First-principles data

the dissociation of adsorbed MoO2Cl2 into adsorbed MoOCl2 and O on Si-precovered Mo(110) (10.7 Si atoms per nm²) (surface cell area 1.12 nm²) was studied in harmonic transition-state theory on optB88-vdW//rev-vdW-DF2 (remark: the same calculation in rev-vdW-DF2 missed its lab check on clean surfaces' barriers; an adsorbed state may be short-lived; the barrier may be too high, as the path starts above the reactants' lowest state; the saddle has no imaginary mode on a rigid slab; the surface itself rearranges; may be too fast, as any rise to the separated fragments isn't counted), where its log10 of the forward rate coefficient in s⁻¹ at 200 °C equals 6.2, its log10 of the forward rate coefficient in s⁻¹ at 300 °C equals 7.3 and its log10 of the forward rate coefficient in s⁻¹ at 400 °C equals 8.1.
Within harmonic transition-state theory on r²SCAN+rVV10//rev-vdW-DF2, the reaction CH3C(CH)C(CH2)CH3* → CH3C(C)C(CH2)CH3* + H* on Ru(10-15) (remark: the same calculation in rev-vdW-DF2 missed its lab check on barriers) is found to have a log10 of the forward rate coefficient in s⁻¹ at 200 °C of 11.6, a log10 of the forward rate coefficient in s⁻¹ at 300 °C of 12.0, a log10 of the forward rate coefficient in s⁻¹ at 400 °C of 12.2 and a log10 k_b (s⁻¹ per site, unit coverages) at 300 °C of 3.8.